Calculated properties

Within HSE06 hybrid DFT, an O vacancy (charge +1; the missing O was bonded to 3 In and 1 Ga; nearest metals In at 2.0 Å, In at 2.3 Å, In at 2.5 Å, Ga at 2.7 Å and Zn at 3.5 Å) in a-InGaZnO4 (low density, 4.75 g/cc) (remark: not checked against measurements; a learned potential made the glass) is found to have an energy relative to the average of the two neighboring charge states (positive if this form is never stable) of 0.30 eV.